Computed values

crystal & symmetry & system & theory & total-energy difference E − E_P-3m1 [meV per atom] \\
\hline
lanthanum sesquioxide (La2O3) & P6/mmm & P-62m before relaxation & GGA-PBEsol & 248.3 \\
wurtzite copper monoiodide & P63mc & - & r2SCAN+D3(BJ) & 8.47 \\